First-principles data

At the PBE level, a slab cut parallel to the (101) plane of titanium diantimonide (about 11 Å thick, with Sn for the outermost Sb) shows a computed band gap of 0.00 eV.